Computed values

interstitial O near the interface of amorphous Al2O3 on amorphous InGaZn4O7, 0.7 Å into the amorphous Al2O3 from interface 1, bonded to 1 Al + 3 Zn at charge +1, bonded to 1 Al + 1 Ga + 1 Zn at charge -2 by HISS (remark: one site in one model; shallow levels aren't counted; the defect moves or rebonds away from this site; its depth differs with its charge) → stable charge state at the a-InGaZn4O7 VBM 1 e, stable defect charge for the Fermi level at the bottom of the conduction band of amorphous InGaZn4O7 -2 e